Calculated properties

La<sub>2</sub>ZnPtO<sub>6</sub> in C2/m, monoclinic, Ga replacing Zn, substitution level 1/4; WC (remark: doubtful: the moment doesn't fit the electron count, so bands are partly filled on this k-mesh); net spin magnetic moment per cell 0.553 Bohr magnetons; largest single-site spin moment (m<sub>max</sub>) 0.137 Bohr magnetons
Hf<sub>2</sub>Sn<sub>2</sub>S<sub>5</sub>Se<sub>3</sub> in P3m1, trigonal, Al replacing Sn (next to 3 S and 3 Se), substitution level 1/6; TASK (remark: doubtful); net spin magnetic moment per cell 0.106 Bohr magnetons; largest single-site spin moment (m<sub>max</sub>) 0.025 Bohr magnetons
Hg<sub>2</sub>OCl in P-1, triclinic, N replacing O, substitution level 1/8; r²SCAN; net spin magnetic moment per cell 1 Bohr magnetons; largest single-site spin moment (m<sub>max</sub>) 0.764 Bohr magnetons
Ga<sub>6</sub>PAs<sub>5</sub> in P31m, trigonal, neutral missing Ga atom (site 3 of 3), 36-atom supercell; r2SCAN+D3(BJ) (remark: doubtful); net spin magnetic moment per cell 0.250 Bohr magnetons; largest single-site spin moment (m<sub>max</sub>) 0.051 Bohr magnetons
InGa<sub>3</sub>Al<sub>3</sub>P<sub>7</sub> in R3m, rhombohedral, neutral missing P atom (site 3 of 7), 42-atom supercell; r2SCAN+rVV10; net spin magnetic moment per cell 1 Bohr magnetons; largest single-site spin moment (m<sub>max</sub>) 0.089 Bohr magnetons
GdVO<sub>4</sub> in I4<sub>1</sub>/amd, tetragonal, Ba replacing Gd, substitution level 1/6; r²SCAN; net spin magnetic moment per cell 34 Bohr magnetons; largest single-site spin moment (m<sub>max</sub>) 6.940 Bohr magnetons
Ga<sub>4</sub>Al<sub>2</sub>AsSb<sub>5</sub> in P3m1, trigonal, Sn replacing Sb (site 3 of 5), substitution level 1/20; GGA-PBEsol (remark: doubtful: the moment doesn't fit the electron count, so bands are partly filled on this k-mesh); net spin magnetic moment per cell 0.555 Bohr magnetons; largest single-site spin moment (m<sub>max</sub>) 0.061 Bohr magnetons
HfTi<sub>2</sub>GeO<sub>8</sub> in Cm, monoclinic, Bi replacing Ti (5-fold site), substitution level 1/6; vdW-DF-C09; net spin magnetic moment per cell 1 Bohr magnetons; largest single-site spin moment (m<sub>max</sub>) 0.212 Bohr magnetons